Relaxed structures from a DFT study of these cases:
- an As vacancy with added S near the interface of Al2O3 on As-terminated In0.5Ga0.5As(001)
- an As vacancy near the interface of Al2O3 on As-terminated In0.5Ga0.5As(001)

They can include metastable forms and reference structures, such as a clean host or a free molecule. Learned potentials proposed many of the starting structures, and made any amorphous part.

A periodic cell (Al58As55Ga24H4In24O81S, charge -1), relaxed in HSE06:
247
Lattice="11.849 0 0 0 11.7451 0 -0.5169 -0.4714 31.2563" pbc="T T T"
As 3.926 4.654 0.035
As 0.998 0.589 0.283
As 8.203 7.623 0.318
As 8.806 1.666 0.419
As 10.656 4.698 0.42
H 5.226 5.349 0.384
As 0.624 6.394 0.506
As 3.577 9.332 0.619
As 9.745 9.507 0.694
In 6.372 2.531 1.188
In 5.898 8.648 1.533
In 11.709 2.556 1.559
Ga 2.847 11.479 1.627
Ga 2.638 5.638 1.815
Ga 9.073 5.784 1.925
In -0.017 8.507 1.911
Ga 8.864 11.534 1.892
As 4.408 1.321 2.873
As 7.466 4.185 3.035
As 4.263 7.091 3.119
As 1.464 3.993 3.224
As 7.372 10.053 3.245
As 1.545 10.06 3.296
As 10.281 1.224 3.377
As 10.247 7.181 3.528
Ga 3.025 2.659 4.528
Ga 8.796 2.741 4.617
In 5.82 5.572 4.561
Ga 2.934 8.545 4.646
In 5.748 11.599 4.579
In -0.014 5.52 4.749
Ga 8.743 8.629 4.778
In -0.035 11.474 4.814
As 1.631 1.252 6.136
As 7.398 1.261 6.097
As 4.27 4.136 6.122
As 7.354 7.085 6.131
As 4.248 10.077 6.131
As 10.128 4.163 6.192
As 1.546 7.098 6.15
As 10.138 10.06 6.24
In -0.053 2.686 7.556
In 5.842 2.699 7.609
Ga 2.893 5.622 7.564
Ga 8.762 5.679 7.597
In -0.085 8.546 7.613
In 5.82 8.6 7.597
Ga 2.902 11.519 7.62
Ga 8.762 11.573 7.593
As 4.247 1.251 9.124
As 10.154 1.271 9.062
As 1.494 4.199 9.063
As 7.393 4.22 9.094
As 4.215 7.111 9.064
As 10.121 7.134 9.107
As 1.495 10.059 9.087
As 7.409 10.095 9.082
Ga 2.856 2.746 10.518
Ga 8.792 2.759 10.497
In -0.143 5.63 10.521
Ga 2.845 8.56 10.518
Ga 8.771 8.648 10.548
In -0.118 11.539 10.517
In 5.774 5.667 10.558
In 5.846 11.544 10.582
As 1.434 1.333 11.983
As 7.423 1.356 12.026
As 10.132 4.167 12.041
As 1.417 7.12 12
As 7.359 7.176 12.004
As 4.245 10.011 11.985
As 4.187 4.188 12.069
As 10.147 10.125 12.051
Ga 2.846 -0.194 13.274
Ga 8.71 5.669 13.389
Ga 8.818 -0.059 13.467
Ga 2.726 5.629 13.461
In -0.131 8.607 13.494
In -0.127 2.744 13.566
In 5.841 2.785 13.557
In 5.812 8.606 13.565
As 4.176 1.179 14.816
As 1.505 10.203 14.816
As 4.053 7.097 14.902
As 10.014 7.116 14.871
As 7.457 10.243 14.885
As 7.36 4.385 15.046
As 10.146 1.35 15.148
As 1.383 4.229 15.128
Ga 2.861 2.585 16.323
Ga 2.911 8.803 16.27
Ga 8.828 8.761 16.301
In 5.696 -0.246 16.383
Ga 8.716 2.934 16.509
In 5.556 5.709 16.513
In 11.534 5.771 16.503
In -0.124 11.427 16.47
As 0.786 7.959 17.498
As 6.614 7.955 17.505
S 1.86 0.809 17.71
As 4.575 3.549 17.734
H 8.439 0.347 17.791
As 7.319 1.37 17.793
As 4.72 9.547 17.852
As 10.705 9.467 17.926
As 9.958 4.549 18.268
H 1.104 7.683 18.952
Al 2.987 4.002 19.391
O 1.382 4.699 19.738
O 9.593 -0.205 19.755
O 6.847 5.939 19.837
Al 1.508 1.091 19.943
O -0.052 2.005 19.89
Al -0.194 3.793 19.874
Al 6.888 7.886 19.915
Al 8.598 5.755 20.006
Al 7.414 1.778 20.231
O 6.922 9.661 20.185
O 4.513 0.36 20.281
O 2.726 2.434 20.326
O 8.744 7.533 20.397
Al 10.369 1.109 20.504
O 9.08 2.38 20.537
O 3.783 5.21 20.52
Al 8.314 10.717 20.526
Al 4.415 1.972 20.741
O 6.024 2.795 20.713
Al 5.622 10.86 20.664
Al 5.43 5.798 20.872
O 7.109 0.198 20.982
Al 2.099 5.885 21.02
O 1.08 -0.123 21.111
O 5.41 7.566 21.073
O 2.602 7.568 21.373
O 11.125 3.887 21.599
O 8.704 5.009 21.634
O 0.354 6.432 21.558
Al 9.793 8.291 21.672
O -0.357 8.934 21.791
O 9.093 9.923 21.892
Al 9.271 3.361 22.041
Al 4.1 8.371 22.01
O 4.708 10.085 22.033
O 10.508 0.839 22.268
Al 1.044 7.918 22.332
Al 0.578 10.467 22.295
O 4.271 2.755 22.416
O 6.174 5.159 22.386
Al 6.08 3.358 22.459
O 1.957 4.85 22.502
Al 0.142 5.053 22.62
O 7.721 2.606 22.663
Al 2.702 3.363 22.959
Al 7.847 5.936 22.952
O 9.218 7.221 22.992
O 1.878 9.475 22.968
Al 11.378 1.952 23.331
O 1.212 2.541 23.342
Al 9.649 10.871 23.275
Al 4.734 11.041 23.602
O 5.816 0.826 23.742
O 10.042 3.074 23.686
O 4.046 7.763 23.703
O 11.349 10.763 23.782
O 8.417 0.118 24.04
O 1.175 7.379 24.024
O 3.488 0.583 24.147
Al 7.383 1.566 24.072
O 7.015 7.141 24.174
O 6.023 3.191 24.298
O 11.374 5.249 24.291
O 8.224 4.902 24.421
O 6.077 10.112 24.395
Al 2.509 8.639 24.537
O 8.966 9.524 24.518
Al 4.596 1.973 24.559
Al 8.712 7.796 24.612
O 3.225 3.374 24.688
Al 5.334 7.215 24.775
O 3.699 10.021 24.83
Al 9.898 4.357 24.922
O -0.063 1.415 24.964
Al 7.647 10.549 25.009
Al 6.615 4.599 25.18
Al 1.431 2.415 25.257
O 5.082 5.517 25.307
Al 0.741 6.197 25.271
Al -0.201 -0.254 25.379
Al 2.959 -0.253 25.687
O 7.75 1.677 25.899
Al 3.54 4.704 25.884
O 2.385 5.959 25.879
O 1.292 10.796 25.916
O 9.461 7.061 25.951
Al 5.262 9.89 26.009
O 0.874 3.721 26.228
O 2.409 1.354 26.283
O 4.894 2.057 26.346
O 5.279 8.132 26.282
O 2.147 8.495 26.284
O 9.773 3.49 26.444
O 10.253 0.112 26.453
Al 9.411 1.71 26.636
O 7.04 10.279 26.621
O 6.776 4.083 26.818
O 0.199 6.819 26.813
O 4.363 11.17 26.856
Al 6.478 2.332 27.003
Al 10.501 7.618 27.231
O 11.068 9.319 27.23
Al 1.063 9.615 27.338
O 3.325 3.926 27.486
Al 2.037 7.038 27.454
Al 3.37 2.109 27.585
Al 1.05 3.743 27.964
Al 5.146 7.66 28.019
Al 10.55 10.883 27.973
O 3.75 6.597 28.148
Al 9.622 3.749 28.343
Al 7.616 10.066 28.296
O 0.389 11.185 28.349
O 9.264 1.993 28.371
Al 6.687 4.904 28.391
O 6.528 6.641 28.42
O 8.338 8.514 28.414
O 1.729 2.17 28.607
O 1.546 5.449 28.616
O 1.708 8.507 28.635
Al 4.677 11.293 28.639
O 6.781 2.114 28.707
O 11.288 4.155 28.669
O 4.652 9.206 28.72
O 8.974 11.162 28.668
O 8.403 4.973 28.773
O 10.293 6.81 28.814
O 4.339 1.387 28.879
Al 3.516 5.034 29.013
O 6.464 11.23 29.03
O 5.278 4.225 29.144
Al 8.39 6.905 29.126
O 2.906 11.061 29.145
Al 7.937 0.83 29.341
Al 1.481 0.485 29.37
Al -0.165 5.776 29.371
Al 3.021 9.305 29.563
Al 5.348 2.526 29.854
H 9.569 9.36 30.521

A periodic cell (Al58As55Ga24H4In24O81S, net moment 1 μB), relaxed in HSE06:
247
Lattice="11.849 0 0 0 11.7451 0 -0.5169 -0.4714 31.2563" pbc="T T T"
As 7.935 2.083 0.135
As 0.907 0.77 0.25
As 4.218 4.843 0.251
H 5.319 5.888 0.33
As 8.134 7.836 0.266
As 10.81 5.082 0.462
As 0.82 6.745 0.528
As 9.633 9.78 0.623
As 3.483 9.446 0.654
In 0.041 2.893 1.508
In 5.84 8.858 1.523
In 5.812 3.076 1.63
Ga 2.713 11.602 1.585
Ga 8.563 0.12 1.688
Ga 2.724 5.897 1.924
Ga 9.066 6.11 1.876
In 11.752 8.8 1.9
As 4.188 1.462 2.983
As 10.139 1.541 3.047
As 7.469 4.547 3.085
As 4.279 7.366 3.198
As 7.302 10.317 3.181
As 1.487 4.267 3.264
As 1.47 10.303 3.319
As 10.214 7.455 3.521
Ga 8.778 2.983 4.549
In 5.733 0.086 4.61
In 11.657 0.075 4.629
Ga 2.931 2.894 4.64
In -0.044 5.801 4.747
In 5.822 5.883 4.664
Ga 2.89 8.813 4.678
Ga 8.721 8.934 4.747
As 1.485 1.493 6.102
As 7.394 1.535 6.059
As 4.254 4.389 6.13
As 10.107 4.4 6.14
As 7.364 7.408 6.148
As 4.214 10.339 6.141
As 1.527 7.352 6.152
As 10.118 10.378 6.172
Ga 2.834 0.051 7.586
Ga 8.753 0.105 7.58
In -0.086 2.976 7.59
In 5.852 2.974 7.606
Ga 2.892 5.89 7.578
Ga 8.766 5.944 7.571
In -0.1 8.855 7.567
In 5.813 8.894 7.631
As 10.132 7.413 9.05
As 4.214 1.531 9.059
As 10.145 1.528 9.058
As 1.495 4.479 9.061
As 7.407 4.495 9.066
As 4.223 7.375 9.058
As 1.477 10.339 9.055
As 7.422 10.382 9.08
In -0.117 0.055 10.528
In 5.824 0.103 10.538
Ga 2.87 3.025 10.516
Ga 8.802 3.034 10.486
In -0.124 5.945 10.508
Ga 2.856 8.86 10.483
Ga 8.804 8.916 10.539
In 5.812 5.951 10.558
As 4.264 10.297 11.937
As 1.468 1.58 11.964
As 7.427 1.618 11.978
As 10.18 4.433 11.987
As 7.415 7.446 11.991
As 1.411 7.485 11.962
As 4.221 4.473 12.052
As 10.181 10.365 12.064
Ga 2.859 0.044 13.276
Ga 8.828 0.198 13.438
Ga 8.796 5.932 13.367
Ga 2.768 6.015 13.358
In -0.128 2.96 13.53
In 5.914 3.067 13.542
In 5.883 8.942 13.514
In -0.066 8.933 13.61
As 4.258 1.386 14.783
As 4.099 7.487 14.815
As 1.399 4.593 14.932
As 10.092 7.339 14.904
As 7.513 10.497 14.906
As 7.458 4.657 15.001
As 1.574 10.55 14.951
As 10.162 1.546 15.093
Ga 3.242 3.293 15.831
In 5.69 6.154 16.34
Ga 8.93 9.018 16.333
Ga 2.982 9.07 16.35
In 5.83 0.081 16.457
Ga 8.764 3.117 16.462
In -0.242 5.963 16.554
In -0.074 0.043 16.677
As 4.817 3.996 17.447
As 0.91 8.129 17.508
As 6.72 8.215 17.564
H 8.484 0.621 17.864
As 7.374 1.664 17.866
As 10.807 9.613 17.965
As 4.87 9.853 17.958
As 10.169 4.468 18.22
S 3.223 1.431 18.919
H 1.249 7.855 18.956
Al 3.175 3.768 19.135
O 1.541 4.285 19.712
O 6.948 5.697 19.687
O 9.588 11.316 19.689
O 0.015 1.699 19.869
Al -0.077 3.493 19.857
Al 8.702 5.558 19.913
Al 6.917 7.638 19.924
O 8.784 7.314 20.348
Al 1.531 0.892 20.414
Al 7.361 1.705 20.421
O 6.948 9.364 20.361
Al 10.391 0.846 20.48
O 9.139 2.163 20.458
O 3.877 4.792 20.489
Al 8.295 10.512 20.455
O 7.051 -0.006 20.711
Al 5.53 5.424 20.723
Al 5.577 10.541 20.728
O 5.828 2.609 20.765
O 5.436 7.176 20.983
Al 4.235 1.698 21.113
Al 2.194 5.442 21.053
O 0.878 11.224 21.128
O 2.645 7.148 21.391
O 2.454 1.912 21.503
O 8.803 4.796 21.536
O 0.416 6.059 21.523
O 4.634 0.084 21.556
O 11.179 3.583 21.573
Al 9.741 8.085 21.662
O 9.146 9.755 21.821
Al 9.346 3.143 21.94
O 11.455 8.553 21.858
Al 4.146 7.926 21.988
O 4.689 9.566 21.965
O 10.441 0.635 22.279
O 6.285 4.962 22.311
Al 1.065 7.54 22.322
Al 0.499 10.088 22.342
O 7.687 2.335 22.431
Al 6.072 3.196 22.509
O 1.968 4.468 22.552
Al 0.196 4.724 22.631
O 4.374 2.659 22.745
Al 7.912 5.678 22.842
O 1.825 9.138 22.944
Al 2.563 2.878 22.985
O 9.052 7.067 22.964
Al 9.624 10.678 23.226
Al 4.671 10.978 23.301
Al 11.209 1.68 23.479
O 0.994 2.277 23.639
O 9.931 2.871 23.651
O 4.007 7.488 23.73
O 11.313 10.578 23.8
O 8.393 -0.075 23.94
O 5.878 0.7 23.902
Al 7.457 1.443 24.012
O 1.193 7.064 24.045
O 3.465 0.461 24.126
O 5.987 9.951 24.234
O 8.327 4.747 24.314
O 11.409 4.986 24.289
O 6.251 3.098 24.357
O 6.945 6.735 24.406
Al 4.605 1.845 24.505
Al 2.495 8.408 24.501
O 8.859 9.303 24.451
Al 8.635 7.572 24.64
O 3.613 9.854 24.749
O 3.064 3.131 24.777
Al 9.906 4.186 24.875
Al 5.229 6.995 24.858
Al 7.548 10.386 24.867
Al 6.683 4.694 25.089
O 11.377 1.287 25.246
O 4.992 5.297 25.311
Al 0.76 5.914 25.32
Al 1.358 2.276 25.411
Al -0.312 11.249 25.43
Al 2.926 11.327 25.615
O 7.964 1.594 25.762
Al 5.174 9.755 25.836
Al 3.512 4.462 25.881
O 9.505 6.871 25.931
O 1.236 10.645 25.911
O 2.397 5.755 25.987
O 2.353 1.147 26.35
O 4.907 1.965 26.298
O 5.194 8.006 26.303
O 2.112 8.31 26.266
O 9.823 3.394 26.421
O 0.827 3.58 26.377
O 10.122 -0.29 26.482
Al 9.661 1.52 26.467
O 6.979 10.131 26.501
Al 6.59 2.323 26.64
O 6.849 4.091 26.723
O 4.316 10.991 26.803
O 0.227 6.561 26.882
Al 10.541 7.396 27.221
O 11.102 9.084 27.275
Al 1.07 9.441 27.316
O 3.394 3.744 27.529
Al 2.052 6.877 27.466
Al 3.434 1.931 27.557
Al 5.125 7.535 28.044
Al 10.522 10.627 28.009
Al 1.016 3.567 28.101
Al 9.616 3.588 28.223
Al 7.591 9.933 28.165
O 9.398 1.786 28.263
O 6.896 1.963 28.319
Al 6.711 4.757 28.348
O 3.751 6.436 28.25
O 8.308 8.381 28.322
O 0.353 11.005 28.385
O 6.514 6.495 28.454
O 1.737 8.359 28.634
Al 4.685 11.111 28.562
O 1.779 2.023 28.661
O 8.962 10.976 28.742
O 11.24 3.981 28.762
O 8.412 4.798 28.792
O 1.583 5.178 28.807
O 10.259 6.666 28.836
O 4.641 9.075 28.783
O 4.415 1.221 28.879
O 6.476 11.11 28.915
Al 3.531 4.817 29.006
Al 7.986 0.731 29.077
Al 8.371 6.797 29.081
O 2.893 10.953 29.113
O 5.377 3.981 29.188
Al 1.463 0.347 29.319
Al -0.251 5.597 29.481
Al 5.67 2.237 29.586
Al 2.998 9.211 29.56
H 9.533 9.484 30.449
